DFT results

Formula & Space group & System & Functional & Remark & Result \\
\hline
dissociation of adsorbed Nb(CH₃NCH₂) into adsorbed Nb and adsorbed CH₃NCH₂ on the Si-terminated NbSi₂(101̄2) surface & - & - & RPBE//rev-vdW-DF2 & the surface itself rearranges & energy barrier for the surface reaction from the adsorbed initial state 1.71 eV \\
the reaction cyclo[CCCHCHCHCH]* → CCHCHCHCHC* on Si-terminated Mo3Si(110) & - & - & optB88-vdW//rev-vdW-DF2 & not checked against measurements & surface reaction energy ΔE, each adsorbate in its own cell 0.56 eV \\
sinoite (Si₂N₂O) & - & Ge_{Si} center, charge -1, spin 1/2, about C1 symmetry, nucleus: N with 2 Si at 1.70 Å and 1 Ge at 1.93 Å, 1.93 Å from the atom with the most spin & PBEsol on HSE06 geometries & this charge is never the stable one & ¹⁴N isotropic hyperfine coupling constant 14.5 MHz; dipolar hyperfine coupling T of ¹⁴N (A∥ = A_iso + 2T) 1.04 MHz; ¹⁴N quadrupole coupling constant e²qQ/h -2.32 MHz; Voronoi spin population of the atom 0.025 electrons \\
pristine RuAl(110) & - & surface Ru atom (bonded to 6 Al and 4 Ru, and to Cl of the adsorbate; 0.1 Å above the adsorbate-free surface's top heavy atom; one of 2 alike) beside reacted SiH3Cl (split into SiH (on Ru), 2 × H (on Ru) and Cl (on Al and Ru)), coverage = 1.00/nm2 & r²SCAN+rVV10 & other products may be lower & d_min(Ru–Al) 2.52 Å; Ru-Al bond length (max) 2.66 Å; lower end of the Ru–Ru bond-length range 2.94 Å; longest Ru-Ru bond distance 3.03 Å; surface–adsorbate Ru–Cl bond length 2.49 Å \\
SiH₂I(ads) → SiH₂(ads) + I(ads) on the Cu(111) surface & - & - & harmonic transition-state theory on RPBE//rev-vdW-DF2 & - & log10(k_1/s⁻¹), forward step, T = 200 °C 12.5; log10(k_1/s⁻¹), forward step, T = 300 °C 12.5; log10(k_1/s⁻¹), forward step, T = 400 °C 12.5; log₁₀(k_−1/s⁻¹), reverse step, per site with θ = 1 for each reacting adsorbate, T = 300 °C 12.0 \\
near-interfacial H_i defect in an a-HfO₂/a-InGa₃Zn₂O₈ stack & - & 0.9 Å from interface 2 in a-InGa₃Zn₂O₈, bonded to 1 O for q = +1 and to 1 Hf + 2 Zn for q = -1, E_F at the VBM of a-InGa₃Zn₂O₈, relative to H₂ molecules & HSE06 hybrid DFT & one site in one model; not checked against measurements & formation energy, charge state +1 -3.03 eV; formation energy, charge state -1 4.03 eV \\
monoclinic InGaZnO₄ & No. 10 & Va_{In} center, no cation disorder, lowest-energy defect geometry at each charge & HSE06 hybrid DFT & a doubtful state; the supercell may bias an open shell's anisotropy; a charge isn't stable at this strain; not checked against measurements & (0/-2) charge transition level above the VBM at -2% biaxial strain in the (001) plane 1.547 eV \\
clean Pt(111) & - & reaction MoO2Cl2 → MoOCl2* + O* (dissociative adsorption), periodic surface cell, 1.07 nm² & r²SCAN+rVV10 & its electronic state is in doubt; other bonds change too & transition-state Bader charge of the reacting Pt atom 0.09 e; transition-state Bader charge of the reacting Mo atom 2.11 e; transition-state Bader charge of the reacting O atom -0.84 e \\
HCN adsorbed on Al/Sc-terminated Al3Sc(111) & - & - & r²SCAN+rVV10//rev-vdW-DF2 & the same calculation in rev-vdW-DF2 missed its lab check on binding energies & Gibbs free energy change on adsorption (harmonic) at 200 °C and 10 Pa -0.72 eV; Gibbs free energy change on adsorption (harmonic) at 300 °C and 10 Pa -0.46 eV; Gibbs free energy change on adsorption (harmonic) at 400 °C and 10 Pa -0.21 eV \\
N DB with three Ga back bonds near the SiO₂/GaN interfaces on the polar faces & - & 0.8 Å into the GaN from interface 2, the N face, (000-1), of GaN against SiO2, total charge +1, reaction: N-H + H on an anion → bare N + H2 & HISS & one path at one site in one model; not checked against measurements & energy of the initial structure minus the summed energies of a lone neutral dangling bond, a gas-phase H₂ molecule and a hole at the GaN VB maximum -5.33 eV \\
sapphire (Al₂O₃) & - & Ca_{Al} center & DD-RSH-CAM & a lower state may be missing; a further charge may be stable; this method missed its lab check & lowest stable charge state -1 e \\
amorphous SiO₂ with 4.1 OH/nm² & - & tricarbonyl(trimethylenemethane)ruthenium adsorbed on a full inhibitor layer of 1,2,4-triazole (bound by triazole + OH* → C2H2N3* + H2O; 3.4 per nm²), in-plane cell area 1.45 nm², pressure of the gas 10 Pa & transition-state theory on HSE06-D3(BJ)//r²SCAN+rVV10 & not checked against measurements; one patch of a glass that a learned potential made; the slab has a lower form; with estimated vibrations & log₁₀ of the equilibrium fractional surface coverage of the undissociated molecule at 250 °C, reactions excluded -8.6 \\
wurtzite Al₀.₇₅Sc₀.₂₅N containing 8.33 at.% boron relative to total cations & - & (0001) film, -1% biaxial strain, one Al₃₂Sc₁₂B₄N₄₈ SQS & r²SCAN+rVV10 & - & Al effective coordination number 4.0; mean bond length around Al 1.890 Å; B effective coordination number 2.9; mean bond length around B 1.505 Å; Sc effective coordination number 3.9; mean bond length around Sc 2.063 Å \\
anatase TiO₂ & No. 141 & Cu_{Ti} center, charge -2, spin 1/2, about C2v symmetry, nucleus: Cu with 6 O at 1.95 to 2.32 Å, part of the defect and with the most spin & HSE06 hybrid DFT & not checked against measurements & C_Q(⁶³Cu) 124 MHz; asymmetry parameter η 0.42 \\
strontium-doped Hf₀.₅Zr₀.₅O₂, monoclinic P21/c polymorph, 6.25% cation-site substitution, 3.12% of O sites vacant as compensation & - & epitaxial constraint: polar phase (001), biaxial strain 0%, orientation of lowest energy for this phase, 1 SQS, Hf₁₅Zr₁₅Sr₂O₆₂ & r²SCAN+rVV10 & - & beta angle of the monoclinic unit cell 98.2 deg; average volume per cation 34.80 Å³; in-plane film stress, averaged over the two in-plane directions (tensile > 0) -0.9 GPa \\
V_O + 2 H near the a-Al₂O₃/a-InGa₃Zn₂O₈ interface & - & in the amorphous Al₂O₃, 5.2 Å away from interface 1 & TASK & one site in one model; the passivant doesn't stay bonded at the defect; the same calculation in HSE06 missed its lab check & (+4/+2) charge transition level above the a-InGa₃Zn₂O₈ VBM 1.41 eV \\
(111) twin boundary of MnP-structure NiSi doped with H on an interstitial site & - & 1 solute atom per 1.14 nm² & RPBE & not checked against measurements & ground-state-site segregation energy from an interstitial site in bulk NiSi (negative if energetically favourable) -0.71 eV \\
m-HfO₂ & - & Ag_{Hf} center, total magnetic moment 1 μB for q = 0 and 0 μB for q = -1 & HSE06 hybrid DFT & one charge is never the lowest (negative U); such energies were too low in their lab check & classical (Franck-Condon) emission energy for radiative electron capture at charge 0 3.15 eV \\
Si dangling bond (backed by two Si and one O) near the interface of SiO2 on Si(001) (model 3) & - & 0.7 Å into the Si from interface 2, total charge +1, reaction: Si-H → bare Si + H in a nearby bond & HSE06 hybrid DFT & one path at one site in one model; this method missed its lab check & energy of the transition state relative to the neutral passivated site alone and a hole at the valence edge of Si 2.34 eV; energy of the final state relative to the neutral passivated site alone and a hole at the valence edge of Si 1.61 eV \\
cubic Mo & No. 229 & exchange of a solute V atom with a neighboring Mo vacancy, d = 2.73 Å, Δ(x, y, z) = (0.5, 0.5, 0.5) in fractional coordinates & PBEsol + a wind-force scattering model & the same calculation in r2SCAN missed its lab check; its sign is often wrong in transition metals & electron-wind coefficient K = Z*_wind ρ for current along the jump (negative for a push along the electron flow) 79 uOhm cm \\
gaseous Co(CO)3(NO) & - & name: tricarbonyl(nitrosyl)cobalt & ωB97M-V//ωB97X-D3(BJ) & not checked against measurements; spin-contaminated & adiabatic ionisation energy 7.56 eV; EA (vertical) 0.56 eV; electron affinity E(optimized neutral) − E(optimized anion) 1.12 eV; negative-ion vertical detachment energy 1.88 eV \\
fcc Ir(111)/hcp Ru(0001) (4 atomic layers)/fcc Ir(111) stack & - & aligned leads, parallel close-packed directions, layers given bottom to top and strained no more than 0.4% & GGA-PBEsol & the same calculation in r2SCAN missed its lab check; an idealized interface & thermodynamic work of adhesion, Ru/upper Ir interface 5.84 J/m² \\
Si₂N dangling-bond center near the Si(001)–Si₃N₄ interface after H addition & - & in the amorphous Si₃N₄, 4.1 Å away from interface 2 & r2SCAN meta-GGA & one site in one model; a lower structure may be missing; not checked against measurements & binding energy (positive if bound) relative to interstitial H 4.3 Å into the amorphous Si3N4 (Fermi level at the VBM of Si) 1.51 eV; binding energy (positive if bound) relative to interstitial H 4.3 Å into the amorphous Si3N4 (Fermi level at mid-gap of Si) 1.51 eV; binding energy (positive if bound) relative to interstitial H 4.3 Å into the amorphous Si3N4 (Fermi level at the CBM of Si) 1.39 eV \\
HCl on the clean SrO-terminated tetragonal SrTiO₃(001) surface & - & molecular adsorption, coverage 0.83 nm⁻² & rev-vdW-DF2//r²SCAN+rVV10 & not checked against measurements; the real surface's reconstruction is left out; at best metastable, as a reacted form is lower in r2SCAN+rVV10 & adsorbate binding energy E_b (more negative = stronger binding) -0.26 eV \\
Ti(N(CH3)2)Cp adsorbed on Al-terminated Al3Ti(110) & - & - & r²SCAN+rVV10//rev-vdW-DF2 & the same calculation in rev-vdW-DF2 missed its lab check & E_f (vs. Ti(s), CH₄(g), NH₃(g), H₂(g)) 5.49 eV \\
hexagonal Si₃N₄ & No. 176 & beta-Si₃N₄ structure type, [101̄0] compression test, cell otherwise relaxed & r2SCAN meta-GGA & - & transverse strain along [0001] at 12% compressive strain 2.0 %; transverse strain along [0001] at 13% compressive strain 2.3 %; transverse strain along [0001] at 14% compressive strain 2.6 % \\
aq. reaction producing SiF₄ + SiF(OH)₃ from HF + SiF(OH)₂(OSiF₃) & - & pure water as a continuum only, non-dissociated solutes at 1 mol/L & PBE0-D3(BJ)/SMD//B3LYP-D4 & checked against only a few measurements; the continuum hydrates HF too weakly & change in Gibbs energy on reaction at 25 °C -14.4 kJ mol⁻¹ \\
elementary step CH₃C(O)CHCCHC* + O* → CH₂C(O)CHCCHC* + OH* on Ru(0001) & - & - & RPBE//rev-vdW-DF2 & the barrier may be too low, as DFT didn't follow the whole path & E_a relative to separately adsorbed reactants 1.53 eV \\
bixbyite In₂O₃ & No. 206 & Znᵢ center, N_defect = 1e20 cm^-3, charge state +2, free-carrier scattering omitted & HSE06 (partly with r²SCAN force constants) + T-matrix and Boltzmann transport & the same calculation in r2SCAN missed its lab check on dopants that give free carriers; the defect's scattering is probably a little low & suppression of the phonon thermal conductivity at 300 K 31 %; increase in thermal resistivity at 300 K 35 m K/kW \\
reaction of NbBr₅ with Si₂H₆ to form Nb(SiH₃)Br₄ and SiH₃Br in the gas phase & - & - & PBE0-D3(BJ) on a saddle from the learned potential OrbMol-v2 & not checked against measurements; DFT didn't confirm this saddle & E_el(TS) − ΣE_el(isolated reactants) for the singlet path 96.1 kJ mol⁻¹ \\
a-InGaZnO (In:Ga:Zn = 4:1:1) & - & Zn atom (bonded to 3 O; 3.61 Å from the defect) at an O vacancy (charge +2; the missing O was bonded to 2 In and 2 Zn; nearest metals In at 2.0 Å, Zn at 2.4 Å, In at 2.7 Å, Zn at 2.8 Å and In at 3.4 Å) & r2SCAN meta-GGA & such values missed their lab check; a learned potential made the glass; includes a lasting rearrangement of the glass & C_Q (e²qQ/h) of ⁶⁷Zn 55.6 MHz; electric field gradient asymmetry parameter 0.22 \\
Ni vacancy on Al/Ni-terminated D513 Ni2Al3(01-11) & - & most stable bulk-truncated termination & PBEsol + transition-state theory with r²SCAN vibrations & the same calculation in r2SCAN missed its lab check on pure metals' adatoms; a lower path may exist; this ideal face wouldn't be stable in equilibrium & log10 of the in-plane defect diffusivity perpendicular to [100] in cm²/s at 300 °C -23.8 \\